DFT results

tin interstitial in amorphous ZrO2, electron chemical potential at midgap by DD-PBE0 on r2SCAN geometries (remark: not checked against measurements; a learned potential made the glass) → energetically favoured charge state 4 e
gold interstitial in amorphous HfSiO4, electron chemical potential at midgap by HSE06 on r2SCAN geometries (remark: not checked against measurements; a learned potential made the glass) → energetically favoured charge state 1 e
SiC (space group F-43m), B on C's site at the C core of the 90° Shockley partial, Burgers vector 1/6⟨112⟩, line along ⟨110⟩, glide plane (111), core structure: glide set, with the double-period reconstruction, one defect per 12.3 Å of line by HSE06 on r2SCAN geometries (remark: not checked against measurements) → stable q (core site, E_F − E_V = E_g/2) 0.00 e, lowest-formation-energy charge state in the bulk crystal, E_F at midgap -1 e, Fermi level above the bulk VBM at which the defect at the core changes between charge states +1 and 0 1.07 eV, Fermi level above the bulk VBM at which the defect at the core changes between charge states 0 and -1 1.33 eV, (+1/0) transition level above the bulk valence band maximum for the defect in bulk material 0.13 eV, (0/-1) transition level above the bulk valence band maximum for the defect in bulk material 0.67 eV
cubic AsGa (space group F-43m, cubic), Cd on Ga's site at the As core of the 90° Shockley partial, Burgers vector 1/6⟨112⟩, line along ⟨110⟩, glide plane (111), core structure: glide set, with the double-period reconstruction, one defect per 16.0 Å of line by HSE06 on r2SCAN geometries (remark: not checked against measurements) → stable q (core site, E_F − E_V = E_g/2) -1 e, lowest-formation-energy charge state in the bulk crystal, E_F at midgap -1 e
strontium interstitial in amorphous AlN, electron chemical potential at midgap by HSE06 on r2SCAN geometries (remark: not checked against measurements; a learned potential made the glass) → energetically favoured charge state 2 e
iridium interstitial in amorphous SrTiO3, electron chemical potential at midgap by DD-PBE0 on r2SCAN geometries (remark: not checked against measurements; a learned potential made the glass) → energetically favoured charge state 1 e
one extra W atom in amorphous SiC:H containing 42% H, electron chemical potential at midgap by r2SCAN (remark: not checked against measurements; the glass is a bond-switching model; no lower charge was tried) → energetically favoured charge state 0.00 e
hexagonal GaN (space group P6_3mc, hexagonal), Co on Ga's site at the threading edge (a-type) dislocation, Burgers vector 1/3⟨11-20⟩, line along [0001], glide plane (1-100), core structure: 5/7 ring, one defect per 10.4 Å of line by HSE06 on r2SCAN geometries (remark: not checked against measurements) → most stable charge state at the dislocation core with the Fermi level 51% of the way up the gap 1 e, stable q (bulk site, E_F 51% of the way from VBM to CBM) -1 e, Fermi level above the bulk VBM at which the defect at the core changes between charge states +1 and 0 1.79 eV, Fermi level above the bulk VBM at which the defect at the core changes between charge states 0 and -1 2.65 eV, (+1/0) transition level above the bulk valence band maximum for the defect in bulk material 0.08 eV, (0/-1) transition level above the bulk valence band maximum for the defect in bulk material 1.48 eV
Si (space group Fd-3m), Sn on Si's site at the Frank partial of vacancy type, Burgers vector 1/3⟨111⟩, line along ⟨110⟩, fault plane (111), core structure: 5/7 ring, with every atom fourfold, one defect per 15.4 Å of line by HSE06 on r2SCAN geometries (remark: not checked against measurements) → stable q (core site, E_F − E_V = E_g/2) 0.00 e, lowest-formation-energy charge state in the bulk crystal, E_F at midgap 0.00 e
gallium interstitial in amorphous Al3O3N, electron chemical potential at midgap by r2SCAN (remark: not checked against measurements; a learned potential made the glass) → energetically favoured charge state 1 e
Zn interstitial in hydrogenated amorphous silicon (a-Si:H, 10 at.% H), electron chemical potential at midgap by DD-PBE0 on r2SCAN geometries (remark: not checked against measurements; a learned potential made the glass; no lower charge was tried) → energetically favoured charge state 0.00 e
cubic GaP (space group F-43m, cubic), Ni on Ga's site at the P core of the Lomer edge dislocation, Burgers vector 1/2⟨110⟩, line along ⟨110⟩, glide plane (001), core structure: 5/7 ring, one defect per 15.4 Å of line by HSE06 on r2SCAN geometries (remark: not checked against measurements; the crystal between the cell's cores is strongly sheared) → stable q (core site, E_F − E_V = E_g/2) -1 e, lowest-formation-energy charge state in the bulk crystal, E_F at midgap -1 e, (0/-1) transition level above the bulk valence band maximum for the defect in bulk material 0.38 eV, (-1/-2) transition level above the bulk valence band maximum for the defect in bulk material 1.64 eV
extra Sn atom in OSG (SiCOH) with a methyl group on every Si, electron chemical potential at midgap by DD-PBE0 on r2SCAN geometries (remark: not checked against measurements; the glass is a bond-switching model; a higher charge may be more stable; no lower charge was tried) → energetically favoured charge state 0.00 e
rhodium interstitial in amorphous TiO2, electron chemical potential at midgap by r2SCAN (remark: not checked against measurements; a learned potential made the glass) → energetically favoured charge state 3 e
single W atom inserted into an amorphous SiCN:H network with 39 at.% H, electron chemical potential at midgap by PBEsol on r2SCAN geometries (remark: not checked against measurements; the glass is a bond-switching model; no lower charge was tried) → energetically favoured charge state 0.00 e
AlSb (space group F-43m), interstitial Zn at the Al core of the 30° Shockley partial, Burgers vector 1/6⟨112⟩, line along ⟨110⟩, glide plane (111), core structure: glide set, with its core atoms paired along the line, one defect per 17.5 Å of line by HSE06 on r2SCAN geometries (remark: not checked against measurements) → stable q (core site, E_F − E_V = E_g/2) 0.00 e, lowest-formation-energy charge state in the bulk crystal, E_F at midgap 0.00 e, Fermi level above the bulk VBM at which the defect at the core changes between charge states +2 and 0 0.81 eV, (+2/+1) transition level above the bulk valence band maximum for the defect in bulk material 0.38 eV, (+1/0) transition level above the bulk valence band maximum for the defect in bulk material 0.61 eV